Computed values

At the DFT-PBEsol level, the (11-20) facet of CaZnSi (P63/mmc, #194) (6.3 Å thick) shows a calculated E_gap of 0.00 eV.